GePH₆F, 2D slab by DFT (PBEsol) (remark: doubtful) → average nearest-neighbor distance at the 3-coordinate Ge site 1.549 angstrom